First-principles data

| Crystal | Space group | Case | Functional | Remark | Result |
|---|---|---|---|---|---|
| amorphous phase of In-Ga-Zn-O with 4:1:1 cation stoichiometry | - | O atom (bonded to 2 In, 1 Ga and 1 Zn; 3.11 Å from the defect) at an O vacancy (charge 0; the missing O was bonded to 2 In and 1 Ga; nearest metals Ga at 1.6 Å, In at 1.8 Å, In at 2.5 Å, In at 3.3 Å and In at 3.5 Å) | HSE06 on r2SCAN geometries | such values missed their lab check; a learned potential made the glass | ¹⁷O NMR quadrupolar coupling parameter C_Q -2.42 MHz |
| amorphous phase of In-Ga-Zn-O with 5:1:6 cation stoichiometry | - | O atom (bonded to 1 In, 1 Ga and 1 Zn; 3.25 Å from the defect) at two interstitial H from a split H2 (charge 0; as one H on metal and a hydroxyl; the metals nearest to either H are Zn at 1.7 Å, Zn at 1.8 Å, In at 2.7 Å, Zn at 2.7 Å and Zn at 2.7 Å) | HSE06 on r2SCAN geometries | such values missed their lab check; a learned potential made the glass | ¹⁷O NMR quadrupolar coupling parameter C_Q 5.17 MHz |
| tetragonal Mo$_5$Si$_3$ | I4/mcm | W$_5$Si$_3$-type phase, stretched in the [110] direction under uniaxial stress conditions | r²SCAN | - | ΔV/V$_0$ at 1% tensile strain 0.5 %; ΔV/V$_0$ at 2.5% tensile strain 1.1 %; ΔV/V$_0$ at 5% tensile strain 2.3 %; ΔV/V$_0$ at 7.5% tensile strain 3.5 %; ΔV/V$_0$ at 10% tensile strain 4.5 % |
| bare Si0.5Ge0.5(100), with buckled dimers (p(2×2)) | - | surface Si atom (bonded to Si and 2 Ge, and to N of the adsorbate; 0.4 Å below the adsorbate-free surface's top heavy atom) beside intact adsorbed SiMe3(NMe2), coverage 0.82 per nm² | r2SCAN+rVV10 | one random arrangement of the alloy | bonded Si–Si distance 2.40 Å; shortest Si–Ge bond length 2.44 Å; largest bonded Si–Ge distance 2.54 Å; Si–N bond length to the adsorbate 1.98 Å |
| HfO$_2$/SiO$_2$ bilayer on (001) silicon | - | Hf atom (bonded to 5 O at 1.97 to 2.18 Å; 2.2 Å from the defect's centre; 1.1 Å into the amorphous HfO2 from the SiO2/HfO2 interface nearest the channel's upper face) at an O vacancy (charge +1; spin moment 1 μB; 2.7 Å into the amorphous HfO2 from the SiO2/HfO2 interface nearest the channel's upper face) in a stack | HSE | one small model of the interface | ground-state IAO charge of Hf 1.49 e |
| second intermediate in the aqueous cleavage of the Ge-Ge bond of GeH(GeH3)(OH)-GeH3 (a cluster model of germanium) by F⁻ with NH4⁺ | - | 3 further explicit waters, etchant at 1 mol/L, its parts already together, direct path with no adduct; at this point: with the bond broken and a new group on the center | ωB97M-V/SMD//B3LYP-D4 | - | intrinsic atomic orbital (IAO) charge on the Ge center 1.07 e; q$_{IAO}$(leaving Ge) -0.39 e; Wiberg bond order (WBO) of the new germanium–fluorine bond 0.50 |
| triclinic ordered GeSe$_{0.75}$S$_{0.25}$ | P$\bar{1}$ | $\mathrm{Ru_{i}}$, ordered phase of the alloy | r2SCAN+rVV10 | - | d$_{NN}$(Ru–Ge) at q = +2 2.34 Å; d$_{NN}$(Ru–Ge) at q = +1 2.35 Å; d$_{NN}$(Ru–S) at q = -1 2.36 Å; d$_{NN}$(Ru–S) at q = -2 2.33 Å |
| bare monoclinic HfO2(-111) | - | N atom (bonded to 2 C and Hf, and to Hf of the surface; N-C 1.47 Å, N-Hf 2.28 Å, N-surface Hf 2.29 Å) of intact adsorbed HfCp(NMe2)3, coverage 0.76 per nm² | PBEsol ΔSCF on r2SCAN+rVV10 geometries | not checked against measurements | N 1s binding-energy shift relative to gas-phase HfCp(NMe2)3 (N bonded to 2 C and Hf), averaged over 3 atoms of this kind 0.03 eV |
| otherwise H-terminated Si(110) | - | those unreacted Si-H bonds that were held in place (6 per cell) around the step BCl3(g) → BCl2* + Cl* (at two bonded surface atoms (bare Si and bare Si)), in-plane cell area of 1.3 nm² | finite-field PBEsol | not checked against measurements; each bond is taken as a local mode | total infrared stretching intensity before the reaction step, polarised perpendicular to the surface 43 km/mol |
| an O vacancy near the interface of amorphous Al2O3 on SnO(001) | - | 2.8 Å into the SnO from interface 2, at a site bonded to 4 Sn | TASK | one site in one model; not converged with the cell's size; the same calculation in HSE06 missed its lab check | effective electron correlation energy, U_eff, of the defect in charge state +1 0.07 eV |
| amorphous InGaZnO$_4$ with 6.9 OH/nm² | - | band of the O-C stretch of CH bonded to two C and O (mixed with the C-C stretch of CH3 bonded to C; one mode per cell) at the reacting site after the step O-AlMe(OiPr)* + H2O → O-Al(OH)(OiPr)* + CH4 (earlier: AlMe2(OiPr) monomer binds at O-H and loses Me as CH4), in-plane cell area of 1.2 nm² | GGA-PBEsol | not checked against measurements; one small patch, and a learned potential made the glass; the product may have lower forms | absolute IR intensity A per cell (E-field perpendicular to the surface) 22 km/mol |
| reaction AlH3(N(CH3)3)* → AlH2(N(CH3)3)* + H* on Mo(110) precovered with 2.3 (Cp) per nm² | - | in-plane cell area 1.75 nm² | RPBE//rev-vdW-DF2 | it may split as it lands | activation energy (E$_a$) relative to the adsorbed reactant state 0.15 eV |